Simulation summary

Compound & System & Functional & Remark & Distance from the H atom to its nearest neighbour, W (charge -1) [Å] & Displacement of the H atom from the lattice site (charge -1) [Å] \\
\hline
2H-tungsten(IV) selenide & H dopant on a Se site (HSe) & r2SCAN+rVV10 & this charge state isn't settled & 1.82 & 0.83 \\